Computed values

trigonal Cl$_3$HgNa$_2$ (P-3m1) by WC -> E$_f$ -1.37 eV per atom
Ba2InNbO6 (Amm2) by SevenNet-0 (machine-learned potential) -> E$_f$ -2.55 eV per atom
hexagonal CoMoRe$_6$ (P-6m2) by DFT (PBEsol) -> E$_f$ 0.06 eV per atom
tetragonal Al$_2$CoNi (P4mm) by MACE-MPA-0 (machine-learned potential) -> E$_f$ -0.36 eV per atom
rhombohedral AlLa$_2$O$_6$Sc (R-3) by DFT (PBE) (remark: doubtful: it includes the strain energy of another functional's geometry) -> E$_f$ -3.34 eV per atom
cubic O$_6$PbSnTi$_2$ (Fm-3m) by DFT (PBEsol) -> E$_f$ -2.36 eV per atom
tetragonal N$_5$NbTi$_4$ (I4/mmm) by DFT (PBEsol) -> E$_f$ -1.80 eV per atom
orthorhombic C$_4$SiSn$_3$ (Amm2), Ima2 order by vdW-DF-cx (remark: doubtful: it includes the strain energy of another functional's geometry) -> E$_f$ 0.65 eV per atom